Simulation summary

## Ag₂S₂Sr [I4₁/amd]
HSE06 results
electronic permittivity: 5.38
refractive index: 2.32
birefringence: 0.015
reflectance below the gap: 0.158
electronic polarisability: 16.9 Å³ per formula unit

## AgAu₂F₁₂ [P1̄]
HSE06 results
electronic permittivity: 3.05
refractive index: 1.75
birefringence: 0.110
reflectance below the gap: 0.074
electronic polarisability: 19.7 Å³ per formula unit